Simulation summary

When D03 Ta<sub>3</sub>W is calculated with derived from Eliashberg theory (on r2SCAN's linear response, with PBEsol's spin-orbit correction), the defect-free depairing current density j<sub>dp</sub> is 57 MA/cm².
When Ti<sub>4</sub>TaN<sub>5</sub> in I4/m, no. 87 (spin-orbit: if heavy) is calculated with derived from Eliashberg theory (on r2SCAN's linear response, with PBEsol's spin-orbit correction), the defect-free depairing current density j<sub>dp</sub> is 233 MA/cm².